At the HSE06 level, Y$_{4}$S$_{3}$O$_{4}$ (No. 38) (at 1.5 GPa) shows a lattice constant a of 8.099 Å, a lattice constant b of 3.749 Å, a lattice constant c of 11.98 Å, a density of 4.708 g/cm³, a mean distance to the nearest neighbour of 2.255 Å and a shortest distance from Y to its first shell of neighbours of 2.179 Å.
At the HSE06 level, Mg$_{2}$PbHg$_{4}$Se$_{7}$ (No. 160) shows a lattice constant a of 4.345 Å, a lattice constant c of 76.69 Å, a density of 6.400 g/cm³, a mean distance to the nearest neighbour of 2.655 Å, a shortest distance from Pb to its first shell of neighbours of 2.882 Å and a longest distance from Pb to its first shell of neighbours of 3.146 Å.